First-principles data

| compound | space group | theory | result |
|---|---|---|---|
| Nb5FeRu10B4 | P4/m | DFT-r2SCAN | Vzz(Fe) -1.32 ×10²¹ V/m²; EFG asymmetry parameter η at the Fe site 0.00; Vzz(B) 0.17 ×10²¹ V/m²; EFG asymmetry parameter η at the B site 0.80; B quadrupolar coupling constant CQ (absolute value) 0.166 MHz; B NQR frequency ν_NQR (highest line) 0.091 MHz |
| C2H7NS | Cc | r²SCAN+rVV10 | Vzz(N) 2.51 ×10²¹ V/m²; EFG asymmetry parameter η at the N site 0.06; N quadrupolar coupling constant CQ (absolute value) 1.24 MHz; N NQR frequency ν_NQR (highest line) 0.948 MHz; Vzz(S) 22.1 ×10²¹ V/m²; EFG asymmetry parameter η at the S site 0.01 |
| MgTi2Ir2CuAl2 | P-4m2, #115 | DFT-r2SCAN | Vzz(Al) -0.24 ×10²¹ V/m²; EFG asymmetry parameter η at the Al site 0.47; Al quadrupolar coupling constant CQ (absolute value) 0.854 MHz; Al NQR frequency ν_NQR (highest line) 0.246 MHz |
| C10H12N2O6SZn | C2/c, #15 | r²SCAN+rVV10 | Vzz(N) -7.16 ×10²¹ V/m²; EFG asymmetry parameter η at the N site 0.11; N quadrupolar coupling constant CQ (absolute value) 3.54 MHz; N NQR frequency ν_NQR (highest line) 2.75 MHz; Vzz(Zn) 7.92 ×10²¹ V/m²; EFG asymmetry parameter η at the Zn site 0.22 |
| CeHBrCl | P63mc, #186 | r²SCAN+rVV10 | Vzz(H) -0.42 ×10²¹ V/m²; EFG asymmetry parameter η at the H site 0.00; H quadrupolar coupling constant CQ (absolute value) 0.029 MHz; H NQR frequency ν_NQR (highest line) 0.022 MHz; Vzz(Br) 2.21 ×10²¹ V/m²; EFG asymmetry parameter η at the Br site 0.10 |
| RbMnSn2I8 | P-1, #2 | r²SCAN+U+rVV10 | Vzz(Rb) -2.28 ×10²¹ V/m²; EFG asymmetry parameter η at the Rb site 0.03; Rb quadrupolar coupling constant CQ (absolute value) 7.35 MHz; Rb NQR frequency ν_NQR (highest line) 3.67 MHz; Vzz(Mn) -2.92 ×10²¹ V/m²; EFG asymmetry parameter η at the Mn site 0.81 |
| Mg6GaGe2 | Immm, #71 | DFT-r2SCAN | Vzz(Ga) 5.29 ×10²¹ V/m²; EFG asymmetry parameter η at the Ga site 0.06; Ga quadrupolar coupling constant CQ (absolute value) 21.9 MHz; Ga NQR frequency ν_NQR (highest line) 10.9 MHz; Vzz(Ge) -1.24 ×10²¹ V/m²; EFG asymmetry parameter η at the Ge site 0.61 |
| Ni9Ge2S2 | I-4m2, #119 | DFT-r2SCAN | Vzz(Ge) -0.94 ×10²¹ V/m²; EFG asymmetry parameter η at the Ge site 0.41; Ge quadrupolar coupling constant CQ (absolute value) 4.47 MHz; Ge NQR frequency ν_NQR (highest line) 0.735 MHz; Vzz(S) -2.35 ×10²¹ V/m²; EFG asymmetry parameter η at the S site 0.38 |
| Ti2VB2 | P4/mbm | DFT-r2SCAN | Vzz(Ti) -2.06 ×10²¹ V/m²; EFG asymmetry parameter η at the Ti site 0.80; Ti quadrupolar coupling constant CQ (absolute value) 12.3 MHz; Ti NQR frequency ν_NQR (highest line) 2.45 MHz; Vzz(V) 2.48 ×10²¹ V/m²; EFG asymmetry parameter η at the V site 0.00 |
| MgPtZn | Cmcm, #63 | DFT-r2SCAN | Vzz(Mg) 1.12 ×10²¹ V/m²; EFG asymmetry parameter η at the Mg site 0.64; Mg quadrupolar coupling constant CQ (absolute value) 5.40 MHz; Mg NQR frequency ν_NQR (highest line) 1.52 MHz; Vzz(Zn) 10.9 ×10²¹ V/m²; EFG asymmetry parameter η at the Zn site 0.26 |
| Hf3Ir2Au3 | P-62m | DFT-r2SCAN | Vzz(Hf) 23.2 ×10²¹ V/m²; EFG asymmetry parameter η at the Hf site 0.27; Hf quadrupolar coupling constant CQ (absolute value) 1889 MHz; Hf NQR frequency ν_NQR (highest line) 402 MHz |
| CaYAgSe3 | P21/m, #11 | r²SCAN+rVV10 | Vzz(Y) -1.52 ×10²¹ V/m²; EFG asymmetry parameter η at the Y site 0.80 |
| KSc3Cr2O8(OH)6 | R-3m, #166 | DFT-r2SCAN | Vzz(K) -1.23 ×10²¹ V/m²; EFG asymmetry parameter η at the K site 0.00; K quadrupolar coupling constant CQ (absolute value) 1.80 MHz; K NQR frequency ν_NQR (highest line) 0.900 MHz; Vzz(Sc) 3.40 ×10²¹ V/m²; EFG asymmetry parameter η at the Sc site 0.24 |
| Hf4NSe5 | C2/m, #12 | DFT-r2SCAN | Vzz(N) -1.81 ×10²¹ V/m²; EFG asymmetry parameter η at the N site 0.37; N quadrupolar coupling constant CQ (absolute value) 0.894 MHz; N NQR frequency ν_NQR (highest line) 0.752 MHz |
| YMn5Al7 | Cm, #8 | DFT-r2SCAN | Vzz(Y) 3.18 ×10²¹ V/m²; EFG asymmetry parameter η at the Y site 0.39 |
| Mn2Fe(PO4)3 | C2/c, #15 | r²SCAN+U | Vzz(Mn) -6.23 ×10²¹ V/m²; EFG asymmetry parameter η at the Mn site 0.17; Mn quadrupolar coupling constant CQ (absolute value) 49.7 MHz; Mn NQR frequency ν_NQR (highest line) 14.8 MHz; Vzz(Fe) -7.47 ×10²¹ V/m²; EFG asymmetry parameter η at the Fe site 0.93 |